wurtzite AlN (P63mc), vacancy of Al, charge -2, spin 1/2, about Cs symmetry, nucleus: N with 4 Al at 1.89 to 1.90 Å, 2.89 Å from the atom with the most spin, mean of 2 alike
functional: HSE06
smallest-magnitude principal value of the ¹⁴N hyperfine tensor: 1.72 MHz
¹⁴N principal hyperfine coupling constant (middle by magnitude): 1.73 MHz
largest-magnitude principal component of the nitrogen-14 hyperfine interaction: 7.86 MHz
core spin-polarisation contribution to the ¹⁴N Fermi contact term: -1.86 MHz

beta-Si3N4, Fe_Si, charge 0, spin 2, about Cs symmetry, nucleus: N with 3 Si at 1.73 to 1.74 Å, 4.45 Å from the atom with the most spin
functional: HSE06
remark: the ground state is unsure
smallest-magnitude principal value of the ¹⁴N hyperfine tensor: -0.11 MHz
¹⁴N principal hyperfine coupling constant (middle by magnitude): -0.19 MHz
largest-magnitude principal component of the nitrogen-14 hyperfine interaction: -1.15 MHz
core spin-polarisation contribution to the ¹⁴N Fermi contact term: 0.34 MHz

wurtzite GaN, F_i, charge 0, spin 1/2, about Cs symmetry, nucleus: N with 3 Ga at 1.88 to 1.95 Å and 1 F at 2.14 Å, with the most spin
functional: HSE06
remark: this charge is never the stable one
smallest-magnitude principal value of the ¹⁴N hyperfine tensor: -6.75 MHz
¹⁴N principal hyperfine coupling constant (middle by magnitude): -6.92 MHz
largest-magnitude principal component of the nitrogen-14 hyperfine interaction: 110 MHz
core spin-polarisation contribution to the ¹⁴N Fermi contact term: -39.9 MHz